Calculated properties

| crystal | space group | system | functional | remark | result |
|---|---|---|---|---|---|
| CdAlSiAs3 | Cc | - | HSEsol, of the electrons alone, at long wavelengths | - | double refraction 0.097; refr. index 3.102 |
| HgGa₂Si₂Se₂ | No. 166 | - | r2SCAN+rVV10 | - | B0 33 GPa |
| V₂Be₃Zn | No. 194 | - | r2SCAN meta-GGA | - | maximum magnetic moment on an individual atom 0.65 μB; μ0M 0.00 T; Fermi-level spin polarization magnitude 0.00 %; energy gain of the FM state over the most stable alternative spin configuration -8 meV per magnetic atom |
| β-Cd₃TeO₆ | - | - | HSE06 hybrid DFT | - | volume 13.6 Å³ per atom |
| Y₂InN(150) | No. 63 | - | r2SCAN meta-GGA | - | specific surface energy 1.04 J/m² |
| Pb3Bi4O9 | R3 | - | HSE06 hybrid DFT | - | volume 21.2 Å³ per atom |
| MgPdO₃ | No. 148 | gap: HSE06 | Meep, on r2SCAN with the gap of HSE06 | - | mask's best-focus shift between two pitches 9.4 nm; image contrast of the mask's dense lines 92.7 % |
| Fe₂O₃ | No. 12 | element: Fe | harmonic phonons (r2SCAN+U, with PBEsol+U's Born charges) | - | RMS displacement of Fe along one axis at 0 K (r2SCAN+U) 0.0391 Å; RMS displacement of Fe along one axis at 298 K (r2SCAN+U) 0.068 Å |
| NaCuAl₂Te₄ | No. 121 | - | r2SCAN+rVV10 | - | computed minimum vertical gap between the valence and conduction bands 1.18 eV |
| Zr6AsS4 | P-62m | - | r2SCAN meta-GGA | - | volume 19.6 Å³ per atom |
| Fe2Ga3N5 | I-4m2 | temperature: 300, mass of: Fe, mass: 140.0 | Boltzmann equation in r2SCAN, with Fe's mass set to 140 | without scattering by spins | phonon thermal conductivity along the b axis at T = 300 K from r²SCAN Boltzmann transport calculations with the mass of one atomic species modified 77.83 W/(m·K); r²SCAN Boltzmann transport lattice thermal conductivity κ_lat along c at 300 K with an artificial mass for one element 49.74 W/(m·K) |
| Li₂TaNbO₄ | No. 51 | - | r2SCAN+rVV10 | - | B0 167 GPa |